Be2Hg8SSe6Te3 (C2) by PET-OMAD-S (machine-learned potential) → energy of formation -0.22 eV/atom
Ca4In2O (I4_1/amd) by DFT (r2SCAN) → density of states within about 0.4 eV of the Fermi level 0.286 states/eV per atom
Au2Ir2Mg8Rh3Ru (Pm) by DFT (r2SCAN) → energy of formation -0.43 eV/atom
AlO5Ti2 (Cmcm), (001) facet, thickness t = 14.5 Å by DFT (PBEsol) → density of states within about 0.2 eV of the Fermi level 0.593 states/eV per atom